At the transition-state theory on HSE06-D3(BJ)//r2SCAN+rVV10 level, the reaction O-H* + HfCp2Me2 → O-Hf(C5H5)2Me* + CH4 (HfCp2Me2 = bis(cyclopentadienyl)dimethylhafnium) at a full inhibitor layer of butylphosphonic acid (bound by BuPO3H2 + OH* → PC4H10O3* + H2O; 3.4 per nm²) on a-SiO2 slab with 4.1 surface OH per nm² (1.45 nm² cell, gas at 10 Pa) (remark: not checked against measurements; from a constrained structure, not a true saddle; one patch of a glass that a learned potential made; the final products' energy is unknown; the slab has a lower form; with estimated vibrations) shows a log10 of the site-normalised net rate (s⁻¹) at 150 °C, parallel reactions not considered of -35.9, a log10 of the site-normalised net rate (s⁻¹) at 250 °C, parallel reactions not considered of -29.4 and a log10 of the site-normalised net rate (s⁻¹) at 350 °C, parallel reactions not considered of -25.0.

According to HISS, a vacancy of Ga in InGaZnO4 (space group P2/m) (with its cations ordered, net spin 1 μB at charge -2 and 0 μB at charge -3) (remark: one charge is never the lowest (negative U); the same atoms are lower as another defect; such values missed their lab check) has an E(q = -2, Req of q = -3) − E(q = -2, Req of q = -2) of 1.27 eV, a Huang–Rhys factor in charge state -2, starting from the geometry of charge state -3 of 50, an energy of the effective phonon mode at charge -2, 1D configuration coordinate for the -2/-3 transition of 22 meV, an E(q = -3, Req of q = -2) − E(q = -3, Req of q = -3) of 1.50 eV, a Huang–Rhys factor in charge state -3, starting from the geometry of charge state -2 of 44 and an energy of the effective phonon mode at charge -3, 1D configuration coordinate for the -2/-3 transition of 30 meV.

At the DD-RSH-CAM level, Sb_S in zinc-blende ZnS shows a dNN(Sb–S) at q = +3 of 2.55 angstrom, a Δr(Sb) from the lattice site, q = +3 of 1.21 angstrom, a dNN(Sb–Zn) at q = +1 of 2.57 angstrom, a Δr(Sb) from the lattice site, q = +1 of 0.04 angstrom, a dNN(Sb–Zn) at q = 0 of 2.50 angstrom and a Δr(Sb) from the lattice site, q = 0 of 0.05 angstrom.

At the a collision-limit estimate on PBE0-D3(BJ) level, the gas-phase reaction [Mo(OMe)4]2 → 2 Mo(OMe)4 (remark: not checked against measurements; a ground state's spin is unsure) shows a log10 of an upper bound on the high-pressure rate constant in s⁻¹ at 200 °C of -1.7, a log10 of an upper bound on the high-pressure rate constant in s⁻¹ at 300 °C of 1.8 and a log10 of an upper bound on the high-pressure rate constant in s⁻¹ at 400 °C of 4.2.